Simulation summary

TaWMoSe6 (Cm), free-standing 2D crystal, 2 layers thick by r2SCAN => work function φ 5.50 eV
Zn5STe4 (Cm), Sb_Zn (next to 4 Te), sublattice concentration 1/25 by HSE06 (remark: doubtful: it includes the strain energy of another functional's geometry) => substitution energy 3.09 eV
HfS2(001) slab (Fd-3m), film thickness 10.2 Å by r2SCAN => surface energy per unit area 0.60 J m⁻²
ZrTi2GeO8 (Cmm2), neutral V_Ti (site 1 of 2), 48-atom supercell, referenced to the pure elements by SevenNet-0+D3(BJ) (machine-learned potential) => formation energy 14.28 eV
Pd3Bi2S2 (I213), W_Bi, sublattice concentration 1/8 by r2SCAN => substitution energy 3.66 eV
ScIn2N3(010) slab (Immm), film thickness 7.0 Å by PBEsol => surface energy per unit area 0.95 J m⁻²
La2Ni2Ga (Cmmm), neutral V_Ni, 30-atom supercell, referenced to the pure elements by HSE06 (remark: doubtful: it includes the strain energy of another functional's geometry) => formation energy 0.53 eV
Au7AgGa2Sb2 (I4/mmm), neutral V_Sb, supercell of 24 atoms by r2SCAN => average outward relaxation of the first-neighbor shell around the defect -0.015 Å, largest displacement magnitude among host-lattice atoms 0.069 Å
LaScC (Pmmn) by r2SCAN => atomic volume 23.3 Å3/atom
VPtSe3Te, I_Se (site 3 of 3) in a sheet, x_I = 16.7% by r2SCAN => work function φ 4.95 eV
TiNb2C(10-10) slab (P63/mmc), film thickness 5.3 Å by r2SCAN => work function φ 3.66 eV
H4CoO2Br2 (C2/m) by TM => maximum site-projected spin moment 2.576 Bohr magnetons